Computed values

Re diffusion along the (11$\bar{2}$2)[1$\bar{1}$00] symmetric tilt grain boundary in hcp Ru by r2SCAN (remark: this method missed its lab check) => migration barrier of the pair of substitutional Re and a vacancy on Ru sites (along [1-100]) 2.19 eV, migration barrier of the pair of substitutional Re and a vacancy on Ru sites (along [11-2-3]) 1.27 eV